Calculated properties

single F-for-O substitution in an amorphous oxide with cation composition In:Ga:Zn = 2:1:2, first shell of the O site before the defect is introduced: Zn at 2.01 Å, In at 2.08, 2.19 and 2.24 Å / HSE (remark: a learned potential made the glass; not checked against measurements; one site in one model) / Fermi level, counted upwards from the conduction band minimum, at which the ion takes two electrons and parts into a neutral O vacancy and a distant ion (charge +1): 0.55 eV
substitutional chlorine impurity (Cl_O) in low-density (5.24 g cm⁻³) amorphous InGaZnO$_{4}$, at an O position whose bonds measured 1.99 and 2.00 Å to Zn and 2.05 and 2.16 Å to In before the defect was created / HSE (remark: a learned potential made the glass; not checked against measurements; one site in one model; includes a lasting rearrangement of the glass) / Fermi level, counted upwards from the conduction band minimum, at which the ion takes two electrons and parts into a neutral O vacancy and a distant ion (charge +1): 0.26 eV
O-site F in amorphous Ga-Zn mixed oxide ([Ga]:[Zn] = 5:1), at the oxygen site bound to gallium at 1.81 and 1.92 Å and to zinc at 2.02 Å before defect formation / HSE06 (relaxed in HSE06) (remark: a learned potential made the glass; not checked against measurements; one site in one model) / Fermi level, counted upwards from the conduction band minimum, at which the ion takes two electrons and parts into a neutral O vacancy and a distant ion (charge +1): 0.08 eV
O-site Cl in amorphous In-Ga mixed oxide ([In]:[Ga] = 3:1), at the oxygen site bound to gallium at 1.81 and 1.99 Å and to indium at 2.10 Å before defect formation / r²SCAN (remark: a learned potential made the glass; not checked against measurements; one site in one model) / Fermi level, counted upwards from the conduction band minimum, at which the ion takes two electrons and parts into a neutral O vacancy and a distant ion (charge +1): 0.65 eV